* Ru + Sb system (two neutral atoms in free space), zero of energy at infinitely separated atoms, lowest electronic state obtained: scalar-relativistic r2SCAN (remark: not checked against measurements) interaction energy (0.8 Å apart) 624.0 eV, interaction energy (0.9 Å apart) 391.0 eV, interaction energy (1 Å apart) 252.7 eV, interaction energy (1.1 Å apart) 165.2 eV, interaction energy (1.2 Å apart) 108.2 eV, interaction energy (1.3 Å apart) 70.41 eV